Computed values

r²SCAN molecular dynamics predicts that one impact of a neutral 6.8 eV Xe atom on bare Pt(111) surface (incident at 30° from the normal, on a line that passes 0.68 Å from Pt at the top and 1.95 Å from Pt at the top, slab at 0 K, depths below the host's highest atom, negative above it) (remark: one trajectory, not a mean) has a projectile nearest-neighbour distance after 1.3 fs of 4.44 Å, a projectile nearest-neighbour distance after 24 fs of 3.93 Å, a projectile nearest-neighbour distance after 44.4 fs of 3.38 Å, a projectile nearest-neighbour distance after 65 fs of 2.75 Å, a projectile nearest-neighbour distance after 87.3 fs of 2.18 Å and a projectile nearest-neighbour distance after 98 fs of 2.08 Å. r²SCAN molecular dynamics gives one impact of a neutral 8 eV He atom on bare W(100) (incident along the normal, on a line that passes 1.21 Å from W at the top and 1.58 Å from W at the top, slab at 0 K, depths below the host's highest atom, negative above it) (remark: one trajectory, not a mean) a projectile nearest-neighbour distance after 0.7 fs of 3.49 Å, a projectile nearest-neighbour distance after 4 fs of 2.89 Å, a projectile nearest-neighbour distance after 7.4 fs of 2.31 Å, a projectile nearest-neighbour distance after 10.9 fs of 1.79 Å, a projectile nearest-neighbour distance after 16.1 fs of 1.43 Å and a projectile nearest-neighbour distance after 20.4 fs of 1.36 Å. r²SCAN molecular dynamics predicts that one impact of a neutral 5 eV H atom on Si(100)-(2×1), with one F on each dimer atom (incident along the normal, on a line that passes 1.31 Å from Si 2.5 Å below the top and 0.63 Å from Si 3.9 Å below the top, slab at 0 K, depths below the host's highest atom, negative above it) (remark: one trajectory, not a mean) has a projectile nearest-neighbour distance after 0.3 fs of 2.86 Å, a projectile nearest-neighbour distance after 2.3 fs of 2.47 Å, a projectile nearest-neighbour distance after 4.4 fs of 2.20 Å, a projectile nearest-neighbour distance after 6.4 fs of 2.09 Å, a projectile nearest-neighbour distance after 8.5 fs of 2.18 Å and a projectile nearest-neighbour distance after 10.5 fs of 2.44 Å.